Calculated properties

TASK predicts that an interstitial O atom close to the interface between Al2O3 and 4H-SiC(0001) (0.4 Å into the amorphous Al2O3 from interface 2, the C face, (000-1), of 4H-SiC against Al2O3, bonded to 1 C + 2 Si at charge +2, bonded to 1 Al + 1 C at charge -2) (remark: one site in one model; a metastable level in HSE06; includes a wider rearrangement of the stack; involves a charge that breaks a bond of the interface's own; not converged with the cell's size; the same calculation in HSE06 missed its lab check) has a transition level above valence band of 4H-SiC (0/-1) of 0.70 eV and a transition level above valence band of 4H-SiC (-1/-2) of 0.37 eV. r2SCAN gives interstitial H near the interface of amorphous La2O3 on amorphous HfO2 (0.7 Å into the amorphous La2O3 from interface 1, bonded to 1 O at charge +1, bonded to 1 Hf + 2 La at charge -1, Fermi level at the VBM of amorphous La2O3, against H2 molecules) (remark: one site in one model; not converged with the cell's size; not checked against measurements) a formation energy (charge -1) of 2.67 eV. rev-vdW-DF2 gives O diffusion along the coincidence interface of Ir(111) with two sheets of graphene (matched at 13:16 surface cells, rotated by 13.9°, graphene strained by -0.5% and -0.5%) (remark: the same calculation in r2SCAN missed its lab check; an idealized interface) a migration barrier of the interstitial O (along [-101]) of 0.72 eV and a migration barrier of the interstitial O (along [1-21]) of 0.72 eV. TASK on r2SCAN geometries gives zinc-doped GaP (F-43m) with a dopant concentration of 3.9×10²⁰ atoms/cm³ (1.56% of the gallium replaced) (periodic array of neutral dopants, at the undoped r2SCAN lattice, no spin-orbit coupling) (remark: not checked against measurements) a number of free holes per dopant of 1. LAK ΔSCF on r2SCAN geometries predicts that an O atom (neighbours In at 2.08 Å (which has 5 O), In at 2.23 Å (6 O), In at 2.24 Å (5 O), In at 2.28 Å (6 O)) in amorphous indium zinc oxide with an atomic In:Zn ratio of 2:1 (defect-free, quenched sample 3) (remark: not checked against measurements; a learned potential made the glass) has a core-level O 1s binding-energy shift (relative to its element's mean in the defect-free film) of 0.00 eV. HSE06 on r2SCAN geometries gives an O atom (bonded to 2 Ga and 1 Zn; 3.04 Å from the defect) at an O vacancy (charge 0; the missing O was bonded to 1 Ga and 3 Zn; nearest metals Ga at 1.6 Å, Zn at 1.6 Å, Zn at 2.1 Å, Zn at 2.4 Å and Ga at 3.4 Å) in amorphous oxide with a metal composition of In:Ga:Zn = 1:3:6 (remark: such values missed their lab check; a learned potential made the glass) a quadrupole coupling C_Q of ¹⁷O of 5.41 MHz. RPBE-D3//r2SCAN+rVV10 predicts that HCOOH on pristine hexagonal wurtzite ZnO(10-10) (coverage 0.75 per nm², reacted: split into CHO2 (on Zn) and H (on O), 1 O-H bond opened) (remark: other products may be lower) has a reactive adsorption energy from the gas (negative if exothermic) of -2.10 eV. PBEsol ΔSCF on r2SCAN+rVV10 geometries predicts that a Se atom (bonded to 4 W of the surface) of reacted H2Se (split into Se (on W) and 2 × H (on W)) on bare W(110) surface (coverage 0.88 per nm²) (remark: not checked against measurements; other products may be lower) has a core-level Se 3d5/2 binding-energy shift (relative to Se bonded to 2 H in gaseous H2Se, after adding the adsorbate-free surface's work function) of -3.03 eV. HSE06-D3(BJ)//r2SCAN+rVV10 with a ωB97M-V cluster correction predicts that the etch step (*Si)SiCl3 + H2O(g) → *SiH + SiCl3(OH)(g) (H2O breaking the last Si-Si back bond; once the site has reacted with 2 Cl2) on Si(100)-(2×1), with one Cl on each dimer atom (1.18 nm² cell) (remark: r2SCAN+rVV10 missed its lab check on barriers; includes the strain of a crowded layer; may include the relief of strain in an etched pit; the saddle covers only part of the step; the saddle may be that of another motion) has a reverse barrier (from the adsorbed products) of 4.06 eV. DD-PBE0 on HSE06 geometries predicts that an Ir_Si center in 4H-silicon carbide (4H polytype, charge -2, spin 3/2, on the hexagonal site of Si, about C3v symmetry, nucleus: C with 3 Si at 1.82 to 1.83 Å and 1 Ir at 2.08 Å, 2.08 Å from the atom with the most spin) has an isotropic ¹³C hyperfine coupling a of 3.72 MHz, an axial ¹³C hyperfine coupling b (A∥ = a + 2b) of 2.77 MHz and a net spin on the atom (in its Voronoi cell) of 0.153 electrons. r2SCAN ΔSCF on HSE06 geometries predicts that an O atom (bonded to 3 Hf at 2.00 to 2.17 Å; 3.5 Å from the defect's centre; 2.9 Å into the amorphous HfO2 from the interface) at an O vacancy with added H (charge +3; 0.5 Å into the amorphous HfO2 from the interface) in a stack of HfO2 film on the Si(001) substrate (remark: atoms' shifts narrowly missed their lab check; one small model of the interface; includes a wider rearrangement of the stack; atoms move off their sites; the passivant doesn't stay bonded at the defect) has a core-level O 1s binding-energy shift (relative to the same atom without the defect) of 0.99 eV. PBEsol on HSE06 geometries gives Si on Al's site next to Zr on Al's site in wurtzite AlN (space group P63mc) (charge 0, spin 1, about C1 symmetry, nucleus: Si with 4 N at 1.71 to 1.79 Å, part of the defect, 3.2 Å from the atom with the most spin) a net spin on the atom (in its Voronoi cell) of 0.030 electrons. RPBE on rescaled r2SCAN geometries gives a free-standing 0.75 nm thick (101) film of ditungsten nitride (space group #141) (12 atomic layers, both faces W-terminated and cut 0.94 Å above the next N/W layer) (remark: not checked against measurements) an excess energy over the bulk crystal (0 K) of 0.568 eV/atom and an excess energy per nominal surface area (0 K) of 2.79 J/m². LAK on r2SCAN geometries predicts that a Ga atom (bonded to 5 O; 3.93 Å from the defect) at an O vacancy (charge 0; the missing O was bonded to 1 In, 2 Ga and 1 Zn; nearest metals In at 1.6 Å, Ga at 1.7 Å, Ga at 2.3 Å, Zn at 2.8 Å and Ga at 3.4 Å) in amorphous In-Ga-Zn oxide (In:Ga:Zn = 2:3:1) (remark: such values missed their lab check; a learned potential made the glass) has a quadrupole coupling C_Q of ⁷¹Ga of -13.2 MHz. HSE06 predicts that Te on As's site in zinc-blende GaAs (space group F-43m) (in its lowest form at each charge) has a relaxation volume (charge +1, Fermi level at the valence band top) of 13.7 Å³, a relaxation volume (charge +1, Fermi level at the conduction band bottom) of 32.5 Å³, a slope of the formation energy with tensile biaxial strain in the (001) plane (charge +1, Fermi level at the valence band top) of -71 meV/% and a slope of the formation energy with tensile strain under uniaxial stress along [110] (charge +1, Fermi level at the valence band top) of -35 meV/%. HSE06 predicts that a Ga atom (bonded to 3 O at 1.83 to 1.84 Å and 1 N at 1.87 Å; bonded to the added N; 6.8 Å into the amorphous InGa3Zn2O8 from the interface) at N on O's site with added H (charge 0; 4.9 Å into the amorphous InGa3Zn2O8 from the interface) in a stack of amorphous HfO2 on amorphous InGa3Zn2O8 (remark: one small model of the interface; includes a wider rearrangement of the stack) has an intrinsic-atomic-orbital (IAO) charge of Ga (ground state) of 0.96 e. r2SCAN-D4//ωB97X-D3(BJ) gives NbCl5·py(g) → NbCl4·py(g) + Cl(g) (py: pyridine) (remark: not checked against measurements) a bond dissociation energy at 0 K of 3.19 eV. ωB97M-V//r2SCAN+rVV10 predicts that the ligand transfer F* + BCl3 → Cl* + BFCl2, which hands Cl to a top Li atom (originally bonded to 5 F) on (100) facet of LiF (1.18 nm² cell) (remark: r2SCAN+rVV10 missed its lab check on barriers; a lower path may exist; a more strongly bound state lies off this path; the saddle may be that of another motion) has an overall barrier (largest rise from any state to a later one, desorption included) of 0.54 eV. r2SCAN on HSE06 geometries predicts that a Hf_Ge center in α-quartz germanium dioxide (space group #152) (charge +1, spin 1/2, about C1 symmetry, nucleus: Hf with 4 O at 1.90 to 2.11 Å, part of the defect, 2.11 Å from the atom with the most spin) (remark: the isotropic part lacks core polarization) has an isotropic ¹⁷⁷Hf hyperfine coupling a of -27.9 MHz and an axial ¹⁷⁷Hf hyperfine coupling b (A∥ = a + 2b) of -0.60 MHz. CCSD(T)//ωB97X-D3(BJ) gives the exchange reaction TiH3Cl(g) + SiH4(g) → TiH4(g) + SiH3Cl(g) (remark: not checked against measurements) a reaction enthalpy at 298 K of 137.5 kJ/mol. r2SCAN on PBEsol geometries gives randomly placed Mo atoms on Ir sites in Ir (space group Fm-3m) (5.8 per 100 lattice sites) a rough share of the projected density of states at the Fermi level (on Ir) of 95 % and a rough share of the projected density of states at the Fermi level (on Mo) of 5 %. r2SCAN predicts that phosphorus-doped ZnTe (F-43m) with a dopant concentration of 5.6×10²⁰ atoms/cm³ (3.12% of the tellurium replaced) (periodic array of neutral dopants, at the undoped r2SCAN+rVV10 lattice, no spin-orbit coupling) (remark: not checked against measurements) has a number of free holes per dopant of 1. r2SCAN ΔSCF gives an In atom (with a share of the trapped electrons; neighbours O at 2.08, 2.12, 2.17, 2.26 and 2.28 Å; nearest metal In at 2.71 Å; 2.68 Å from the defect) at interstitial H (charge -1; as a hydroxyl; nearest metals In at 2.4 Å, Ga at 2.6 Å, In at 2.6 Å, In at 2.7 Å and In at 2.8 Å) in amorphous indium gallium oxide with an atomic In:Ga ratio of 3:1 (remark: not checked against measurements; a learned potential made the glass; it may ionize in a larger cell; metals trap two of the electrons, and in HSE06 such forms are almost never as stable as charge +1; without the cell's charged background, about 0.2 eV higher per unit of positive charge) a core-level In 3d binding-energy shift (relative to its element's mean in the defect-free film) of -0.73 eV. HSE06 on r2SCAN+rVV10 geometries predicts that HfO2:Gd (Pca2₁, 6.25% cation-site substitution, 1.56% of O sites vacant for charge balance) ((001) film at +3% biaxial strain, one quasi-random Hf30Gd2O63 cell, lowest unconstrained path found for polarization reversal in 32 formula units) (remark: not checked against measurements; the path passes a structure below both polar states; its saddle is one of uniform reversal) has a switching barrier of 19.0 meV per formula unit.